Relaxed structures from a DFT study of cleavage through a sheet of Fe on Ti sites in the (100) plane of TiN (Fm-3m); 2.79 Fe per nm² or 1 per 4 primitive cells of the plane, neutral cell, cut between atomic planes 2.12 Å apart, with Ti and N outermost on both sides

They can include metastable forms, forms that only their symmetry keeps from distorting, and reference structures, such as a clean host or a free molecule. Many lattices were held, and may come from another functional. Learned potentials proposed many of the starting structures, and made any amorphous part.

A slab (1 Fe, 24 N and 23 Ti atoms, net moment 3.4 μB), relaxed in r2SCAN with the first 16 atoms held:
48
Lattice="5.9841 0 0 0 5.9841 0 0 0 23.1" pbc="T T F"
N 1.497 1.495 10.481
N 4.489 1.495 10.481
Ti 0.001 2.991 10.481
Ti 2.993 2.991 10.481
N 1.497 4.487 10.481
N 4.489 4.487 10.481
Ti 0.001 5.983 10.481
Ti 2.993 5.983 10.481
Ti 1.497 1.495 12.597
Ti 4.489 1.495 12.597
N 0.001 2.991 12.597
N 2.993 2.991 12.597
Ti 1.497 4.487 12.597
Ti 4.489 4.487 12.597
N 0.001 5.983 12.597
N 2.993 5.983 12.597
N 1.497 1.495 6.21
N 4.489 1.495 6.196
N 1.497 4.487 6.196
N 4.489 4.487 6.214
Ti 0.001 0 6.372
Ti 2.992 0 6.372
Ti 0.001 2.991 6.372
Ti 2.992 2.991 6.372
Ti 1.497 1.495 8.399
Ti 4.489 1.495 8.37
N 0.001 2.991 8.356
N 2.993 2.991 8.356
Ti 1.497 4.487 8.37
Ti 4.489 4.487 8.399
N 0.001 5.983 8.356
N 2.993 5.983 8.356
N 1.497 1.495 14.731
N 4.489 1.495 14.73
Ti 3.023 3.021 14.711
Ti 5.955 3.021 14.711
N 1.497 4.487 14.73
N 4.489 4.487 14.656
Ti 3.023 5.954 14.711
Ti 5.955 5.954 14.711
Ti 1.497 1.495 16.705
Ti 4.489 1.495 16.706
Ti 1.497 4.487 16.706
Fe 4.489 4.487 16.708
N 0.037 0.036 16.853
N 2.956 0.036 16.853
N 0.037 2.955 16.853
N 2.956 2.955 16.853

A periodic cell of the crystal with a sheet of the guest (FeTi23N24), relaxed in r2SCAN:
{"group": "P4/mmm", "cell": {"a": 5.984, "c": 12.678}, "sites": [["Fe", "1d", 0.5, 0.5, 0.5], ["N", "1a", 0, 0, 0], ["N", "1c", 0.5, 0.5, 0], ["N", "2f", 0, 0.5, 0], ["N", "2g", 0, 0, 0.3353], ["N", "2h", 0.5, 0.5, 0.3357], ["N", "4i", 0, 0.5, 0.3343], ["N", "4k", 0.2527, 0.2527, 0.5], ["N", "8r", 0.2505, 0.2505, 0.1671], ["Ti", "1b", 0, 0, 0.5], ["Ti", "2e", 0, 0.5, 0.5], ["Ti", "2g", 0, 0, 0.1692], ["Ti", "2h", 0.5, 0.5, 0.1639], ["Ti", "4i", 0, 0.5, 0.1681], ["Ti", "4j", 0.2502, 0.2502, 0], ["Ti", "8r", 0.2487, 0.2487, 0.3344]]}

A periodic cell of the crystal with a sheet of the guest (FeTi23N24, net moment 3.2 μB), relaxed in r2SCAN:
{"group": "P4/mmm", "cell": {"a": 5.984, "c": 12.721}, "sites": [["Fe", "1d", 0.5, 0.5, 0.5], ["N", "1a", 0, 0, 0], ["N", "1c", 0.5, 0.5, 0], ["N", "2f", 0, 0.5, 0], ["N", "2g", 0, 0, 0.3339], ["N", "2h", 0.5, 0.5, 0.3301], ["N", "4i", 0, 0.5, 0.334], ["N", "4k", 0.2464, 0.2464, 0.5], ["N", "8r", 0.2499, 0.2499, 0.1671], ["Ti", "1b", 0, 0, 0.5], ["Ti", "2e", 0, 0.5, 0.5], ["Ti", "2g", 0, 0, 0.1672], ["Ti", "2h", 0.5, 0.5, 0.1637], ["Ti", "4i", 0, 0.5, 0.1676], ["Ti", "4j", 0.2503, 0.2503, 0], ["Ti", "8r", 0.2518, 0.2518, 0.3348]]}
